r²SCAN run on tetragonal Al15 Au1 Ga4 La5 (space group No. 107) finished: computed band gap in the presence of spin-orbit coupling = 0.00 eV
r²SCAN run on tetragonal Ir2 Ni1 Zn4 (space group No. 139) finished: computed band gap in the presence of spin-orbit coupling = 0.00 eV
r²SCAN run on tetragonal Pd6 Sb1 Ti1 (space group No. 123) finished: computed band gap in the presence of spin-orbit coupling = 0.00 eV
r²SCAN run on tetragonal N1 Pt1 Ti2 Zr1 (space group No. 123) finished: computed band gap in the presence of spin-orbit coupling = 0.00 eV
HSE run on hexagonal Ag1 Sc1 Sn1 (space group No. 189) finished: computed band gap in the presence of spin-orbit coupling = 0.00 eV
r²SCAN run on orthorhombic Hf4 Rh1 Ru3 (space group No. 47) finished: computed band gap in the presence of spin-orbit coupling = 0.00 eV
r²SCAN run on tetragonal Fe1 In2 Ir2 Ni1 Ti2 (space group No. 115) finished: computed band gap in the presence of spin-orbit coupling = 0.00 eV
r²SCAN run on monoclinic Ag3 Au1 La4 (space group No. 6) finished: computed band gap in the presence of spin-orbit coupling = 0.00 eV
r²SCAN run on ThPuP2 (space group R-3m) finished: computed band gap in the presence of spin-orbit coupling = 0.00 eV
r²SCAN run on monoclinic Au11 Ba1 Pd1 (space group No. 12) finished: computed band gap in the presence of spin-orbit coupling = 0.00 eV
r²SCAN run on tetragonal Ba1 Ge2 Ir1 Pt1 (space group No. 119) finished: computed band gap in the presence of spin-orbit coupling = 0.00 eV
r²SCAN run on orthorhombic Ca2 Pd1 Ru1 Sn4 (space group No. 38) finished: computed band gap in the presence of spin-orbit coupling = 0.00 eV
HSE run on rhombohedral C1 Te1 Y2 (space group No. 166) finished: computed band gap in the presence of spin-orbit coupling = 0.00 eV
r²SCAN run on rhombohedral Li8 Pb1 Sn2 (space group No. 166) finished: computed band gap in the presence of spin-orbit coupling = 0.00 eV
r²SCAN+rVV10 run on Sb (space group Imm2) finished: computed band gap in the presence of spin-orbit coupling = 0.00 eV; vs measured: Sb (amorphous): band gap 0.1 eV
r²SCAN+U run on trigonal Ce2 O6 U1 (space group No. 164) finished: computed band gap in the presence of spin-orbit coupling = 0.00 eV
r²SCAN+rVV10 run on rhombohedral Au1 La1 S1 Sn1 (space group No. 166) finished: computed band gap in the presence of spin-orbit coupling = 0.00 eV
r²SCAN run on hexagonal Pd1 Sb2 Sc6 (space group No. 189) finished: computed band gap in the presence of spin-orbit coupling = 0.00 eV
r²SCAN run on tetragonal Co1 Ga5 Hf1 (space group No. 123) finished: computed band gap in the presence of spin-orbit coupling = 0.00 eV
HSE run on tetragonal Au4 Ba2 Bi3 In1 (space group No. 115) finished: computed band gap in the presence of spin-orbit coupling = 0.00 eV
r²SCAN run on orthorhombic Au5 Cd1 Li6 (space group No. 71) finished: computed band gap in the presence of spin-orbit coupling = 0.00 eV
r²SCAN run on orthorhombic Ir2 Mg2 Rh1 Y3 Zn1 (space group No. 38) finished: computed band gap in the presence of spin-orbit coupling = 0.00 eV
r²SCAN run on Cu4Au3 (space group I4/mmm) finished: computed band gap in the presence of spin-orbit coupling = 0.00 eV
HSE run on Ac2Sc2Si2C (space group I4/mmm) finished: computed band gap in the presence of spin-orbit coupling = 0.00 eV
r²SCAN run on tetragonal Hf1 Mn2 Ni9 (space group No. 123) finished: computed band gap in the presence of spin-orbit coupling = 0.00 eV
r²SCAN+rVV10 run on orthorhombic Sb1 Se1 Y2 (space group No. 59) finished: computed band gap in the presence of spin-orbit coupling = 0.00 eV
r²SCAN run on cubic Ag1 Au2 Mg1 (space group No. 225) finished: computed band gap in the presence of spin-orbit coupling = 0.00 eV
HSE run on hexagonal Au1 La1 Sn1 (space group No. 194) finished: computed band gap in the presence of spin-orbit coupling = 0.00 eV
HSE run on RbTe2O6 (space group Fd-3m) finished: computed band gap in the presence of spin-orbit coupling = 0.00 eV
r²SCAN run on tetragonal Fe2 Mn4 Si1 Sn1 (space group No. 115) finished: computed band gap in the presence of spin-orbit coupling = 0.00 eV
r²SCAN run on cubic In1 Nb6 W1 (space group No. 200) finished: computed band gap in the presence of spin-orbit coupling = 0.00 eV
r²SCAN run on Ba2Au4Ge3Bi (space group P-4m2) finished: computed band gap in the presence of spin-orbit coupling = 0.00 eV